Computed values

orthorhombic AlScAgLiSe4 [Ama2, no. 40] by optB86b-vdW => theoretical band gap 0.5 eV
trigonal AlBaGeH [P3m1, no. 156], +1.5% strain applied along the [0001] axis by TASK => theoretical band gap 1.4 eV
orthorhombic Ti2Ca2S3O3 [Fmm2, no. 42] by PBEsol => theoretical band gap 0.4 eV
tetragonal Al3Cu2 [I4/mmm, no. 139] by HSE06 => theoretical band gap 0.0 eV
Sc4Sb2AsP [P-3m1] by HSE06 => theoretical band gap 0.0 eV
rhombohedral InCsI3 [R-3, no. 148], +1.5% equibiaxial strain in (0001) by HSE06 => theoretical band gap 0.0 eV
trigonal ZnCa2BaSi2O8 [P-3m1, no. 164] by PBEsol => theoretical band gap 4.5 eV
PtAgCu2 [Pmm2] by HSE03 => theoretical band gap 0.0 eV
SrPdFeAl5 [Imm2] by r2SCAN => theoretical band gap 0.0 eV
Sr2LaTaO6 [R-3], on the lattice of Ca2LaTaO6 by DD-r²SCANH => theoretical band gap 6.3 eV
GdPd2Si2 [I4/mmm], -4.5% uniaxial strain along [001] by HSE06 => theoretical band gap 0.0 eV
HfZr2C2 [P3m1] by PBEsol => theoretical band gap 0.0 eV